Computed values

Q: What does rev-vdW-DF2 give for 3R-WS2 (space group R3m) (+2.4% biaxial strain in the (0001) plane)?
A: The perpendicular strain ε⊥ along the (0001) normal is -1.381 %.

Task: estimate the r2SCAN result for Rh (space group P6_3/mmc, hexagonal) (+2% (0001) biaxial strain).
Answer: perpendicular strain ε⊥ along the (0001) normal -1.316 %

Task: estimate the r2SCAN result for Al2NP (space group R3m, rhombohedral) (-1.5% (0001) biaxial strain).
Answer: perpendicular strain ε⊥ along the (0001) normal 0.609 %

Q: What does r2SCAN give for ScGaAlN3 (space group P3m1, trigonal) (+1.5% (0001) biaxial strain)?
A: The perpendicular strain ε⊥ along the (0001) normal is -0.511 %.

Task: estimate the r2SCAN result for YPdP (space group P6_3/mmc, hexagonal) (+1% (0001) biaxial strain).
Answer: perpendicular strain ε⊥ along the (0001) normal -1.052 %

Q: What does HSE06 give for LiSc2TaO6 (space group R3) (+2.25% biaxial strain in the (0001) plane)?
A: The perpendicular strain ε⊥ along the (0001) normal is -1.269 %.

Q: What does r2SCAN+D3(BJ) give for 4Hb-TaS2 (-1% (0001) biaxial strain)?
A: The perpendicular strain ε⊥ along the (0001) normal is 0.349 %.

Q: What does HSE06 give for Sr6Ca2N4Se (space group R3m, rhombohedral) (-0.8% (0001) biaxial strain)?
A: The perpendicular strain ε⊥ along the (0001) normal is 0.516 %.

Task: estimate the r2SCAN result for VSe (space group P6_3/mmc, hexagonal) (-0.8% (0001) biaxial strain) (remark: not the ground state).
Answer: perpendicular strain ε⊥ along the (0001) normal 0.656 %

Q: What does HSE06+D3 give for Sb2S2Se (space group R-3m, rhombohedral) (-0.75% (0001) biaxial strain)?
A: The perpendicular strain ε⊥ along the (0001) normal is 0.641 %.

Q: What does r2SCAN give for HgScAu2Si2 (space group P-6m2, hexagonal) (+3% (0001) biaxial strain)?
A: The perpendicular strain ε⊥ along the (0001) normal is -2.882 %.

Q: What does r2SCAN+D3(BJ) give for ZrSn2S5Se (space group P3m1, trigonal) (-0.8% (0001) biaxial strain)?
A: The perpendicular strain ε⊥ along the (0001) normal is 0.499 %.

Task: estimate the HSE06 result for hexagonal Be3N2 (+2.4% (0001) biaxial strain).
Answer: perpendicular strain ε⊥ along the (0001) normal -0.823 %

Task: estimate the HSE06+D3 result for AsSeCl (space group P3m1) (-1.5% biaxial strain in the (0001) plane).
Answer: perpendicular strain ε⊥ along the (0001) normal 1.139 %

Task: estimate the r2SCAN result for KNa2LaI6 (space group R3, rhombohedral) (+0.5% (0001) biaxial strain).
Answer: perpendicular strain ε⊥ along the (0001) normal -0.515 %

Task: estimate the PBEsol result for AlB2-type ScB2 (space group P6/mmm) (-1.6% biaxial strain in the (0001) plane).
Answer: perpendicular strain ε⊥ along the (0001) normal 0.629 %

Task: estimate the r2SCAN result for Rh2In2Sn (space group P-3m1, trigonal) (-3% (0001) biaxial strain).
Answer: perpendicular strain ε⊥ along the (0001) normal 3.283 %

Task: estimate the r2SCAN result for BeZnTe2 (space group P3m1, trigonal) (-2.25% (0001) biaxial strain).
Answer: perpendicular strain ε⊥ along the (0001) normal 0.926 %

Task: estimate the PBEsol result for ordered Ga0.5Al0.5N (space group R3m, rhombohedral) (+2.4% (0001) biaxial strain).
Answer: perpendicular strain ε⊥ along the (0001) normal -0.963 %

Q: What does HSE06 give for Cd4Zn3S6Se (space group R3m, rhombohedral) (-0.5% (0001) biaxial strain)?
A: The perpendicular strain ε⊥ along the (0001) normal is 0.356 %.

Q: What does r2SCAN give for Mg2RuGa3 (space group R-3m, rhombohedral) (-1% (0001) biaxial strain)?
A: The perpendicular strain ε⊥ along the (0001) normal is 0.542 %.

Q: What does HSE06 give for B2Al4P5As (space group P3m1, trigonal) (+0.75% (0001) biaxial strain)?
A: The perpendicular strain ε⊥ along the (0001) normal is -0.324 %.

Q: What does r2SCAN+D3(BJ) give for TiSnS4 (space group P-3m1, trigonal) (+1.5% (0001) biaxial strain)?
A: The perpendicular strain ε⊥ along the (0001) normal is -0.992 %.

Task: estimate the r2SCAN+D3(BJ) result for InGa2TeSe2 (space group P3m1, trigonal) (+2.4% (0001) biaxial strain).
Answer: perpendicular strain ε⊥ along the (0001) normal -1.761 %

Task: estimate the rVV10 result for SnSeTe (space group P-3m1, trigonal) (-1.5% (0001) biaxial strain).
Answer: perpendicular strain ε⊥ along the (0001) normal 2.513 %

Task: estimate the r2SCAN result for Zn2Ga3AlO8 (space group R-3m, rhombohedral) (-1.5% (0001) biaxial strain).
Answer: perpendicular strain ε⊥ along the (0001) normal 0.982 %

Task: estimate the r2SCAN result for InGaZnO4 (space group R3m, rhombohedral) (+2% (0001) biaxial strain).
Answer: perpendicular strain ε⊥ along the (0001) normal -1.915 %

Task: estimate the HSE06 result for GaBP2 (space group P3m1, trigonal) (+3% (0001) biaxial strain).
Answer: perpendicular strain ε⊥ along the (0001) normal -0.752 %

Task: estimate the r2SCAN result for ordered Sc0.25Al0.75N (space group P3m1, trigonal) (-1% (0001) biaxial strain).
Answer: perpendicular strain ε⊥ along the (0001) normal 0.711 %

Task: estimate the r2SCAN result for In3Al2AsSb4 (space group R3m, rhombohedral) (-1% (0001) biaxial strain).
Answer: perpendicular strain ε⊥ along the (0001) normal 0.551 %

Task: estimate the r2SCAN result for MgYIr2Ga2 (space group P-3m1, trigonal) (+2% (0001) biaxial strain).
Answer: perpendicular strain ε⊥ along the (0001) normal -2.101 %

Q: What does r2SCAN give for CaScLi2Ga2 (space group P-3m1, trigonal) (+1.5% (0001) biaxial strain)?
A: The perpendicular strain ε⊥ along the (0001) normal is -0.633 %.